DFT results

At the r2SCAN level, Ir$_{3}$NiB$_{3}$ (R$\bar{3}$) shows an interband ε$_{2}$ at 3 eV of 15 and an interband ε$_{2}$ at 5 eV of 12.
According to r2SCAN+rVV10, Ba$_{5}$Te$_{4}$Se (Immm) has a Ba 5p orbital occupancy per atom of 6.0, a band center ε_5p − E$_{VBM}$ of occupied Ba states of -12.49 eV, a Te 5s orbital occupancy per atom of 1.9, a band center ε_5s − E$_{VBM}$ of occupied Te states of -9.27 eV, a Te 5p orbital occupancy per atom of 5.4 and a band center ε_5p − E$_{VBM}$ of occupied Te states of -0.96 eV.
According to r2SCAN, Ga$_{3}$Pt$_{4}$Ba$_{2}$Ge (P$\bar{4}$m2) has a Ba 5d contribution to N(E$_{F}$) in states per eV per Ba atom of 0.50, a Pt 5d contribution to N(E$_{F}$) in states per eV per Pt atom of 0.34, a Ga 4s contribution to N(E$_{F}$) in states per eV per Ga atom of 0.088, a Ga 4p contribution to N(E$_{F}$) in states per eV per Ga atom of 0.46, a Ge 4s contribution to N(E$_{F}$) in states per eV per Ge atom of 0.027 and a Ge 4p contribution to N(E$_{F}$) in states per eV per Ge atom of 0.77.
At the HSE06 level, NpLiF$_{6}$ (Fm$\bar{3}$m) shows a calculated minimum direct band gap of 3.44 eV.
At the r2SCAN level, PdNa$_{2}$Se$_{2}$ (Cmc2$_{1}$) shows a G of 14.7 GPa, a modulus of elasticity in tension of 38.7 GPa, a negative ratio of transverse to axial strain of 0.32, a density of 4.58 g/cc, a K of 34.7 GPa and a universal elastic anisotropy index of 1.4.
At the r2SCAN level, Ti5MnGa2 (I4/mmm) shows a minimum Ti–Mn interatomic distance of 2.70 Å, a nearest-neighbour Ti–Ti distance of 2.70 Å and a minimum Ti–Ga interatomic distance of 2.74 Å.
At the r2SCAN+rVV10 level, HgGaAlTe4 (I-4) shows a minimum Al–Te interatomic distance of 2.63 Å, a minimum Ga–Te interatomic distance of 2.64 Å and a minimum Hg–Te interatomic distance of 2.83 Å.
According to r2SCAN, TmNi4Cd (F-43m) (remark: metallic, and in good metals electrons carry most of the heat) has a Pugh's ductility index (B/G) of 2.14, a P-wave velocity V$_{P}$ of 4.88 km s⁻¹, a transverse speed of sound of 2.62 km s⁻¹, a mean sound speed of 2.92 km s⁻¹, a Debye temperature of 363 K and an amorphous limit of the lattice thermal conductivity of 0.98 W/(m·K).
According to r2SCAN, GaCu$_{3}$Ge (Pmmn) has a Cu 3d orbital occupancy per atom of 9.7, a DOS-weighted average of E − E$_{F}$ over occupied Cu 3d states of -3.83 eV, a Ga 4s orbital occupancy per atom of 1.4, a DOS-weighted average of E − E$_{F}$ over occupied Ga 4s states of -7.12 eV, a Ga 4p orbital occupancy per atom of 2.6 and a DOS-weighted average of E − E$_{F}$ over occupied Ga 4p states of -4.25 eV.
At the r2SCAN+rVV10 level, RhCuRb$_{2}$Br$_{6}$ (P$\bar{3}$m1) shows a hole effective mass m$_{h}$* in the (001) plane of 6.6 m₀ and a c-axis hole mass m$_{h}$,c of 33 m₀.
At the r2SCAN+rVV10 level, C$_{16}$H$_{22}$N$_{8}$NiO$_{10}$ (P$\bar{1}$) shows a minimum O–H interatomic distance of 0.98 Å, a minimum C–H interatomic distance of 1.08 Å, a minimum C–O interatomic distance of 1.26 Å, a nearest-neighbour N–N distance of 1.28 Å, a minimum C–N interatomic distance of 1.32 Å and a nearest-neighbour C–C distance of 1.38 Å.
According to r2SCAN+rVV10, CaFr$_{2}$Br$_{4}$ (I4/mmm) has a principal component of the electric field gradient at the francium site of -3.80 ×10²¹ V/m², a Fr-site field-gradient asymmetry parameter of 0.00, a principal component of the electric field gradient at the calcium site of -0.42 ×10²¹ V/m², a Ca-site field-gradient asymmetry parameter of 0.00, an absolute value of eQV_zz/h at the calcium nucleus of 0.415 MHz and a maximum calcium nuclear quadrupole resonance (NQR) frequency of 0.089 MHz.
According to r2SCAN, LaCu2Al4Si (P4/nmm) has a bare Drude plasma energy of 4.29 eV, a smallest principal Drude plasma energy ħω_p of 2.68 eV, a lowest-energy plasmon of 14.64 eV, a solar energy absorption of an opaque layer of 42 %, a visible transmittance T$_{vis}$ at a film thickness of 10 nm of 21 % and a spectral extent of optical hyperbolicity of 0.00 eV.
At the r2SCAN level, Ga$_{3}$Co$_{4}$Sc$_{2}$ (C2/m) shows an average atomic basin volume of scandium from Bader analysis of 10.0 Å^3, an average atomic basin volume of cobalt from Bader analysis of 14.7 Å^3 and an average atomic basin volume of gallium from Bader analysis of 15.4 Å^3.
At the r2SCAN+rVV10 shifted to the HSE06 gap level, LaTeCl (Pnma) shows a refractive index extrapolated to infinite wavelength of 2.69, an optical permittivity ε$_{opt}$ of 7.24, a n(589 nm) of 3.01, a zero-frequency electronic birefringence Δn(0) of 0.117, a Δn at 589 nm of 0.215 and a lowest photon energy with direct absorption coefficient α$_{dir}$ ≥ 1 μm⁻¹ of 2.38 eV.
According to r2SCAN, HfZrSi (Ima2) has an average interband ε₂ between 800 and 2500 nm of 29.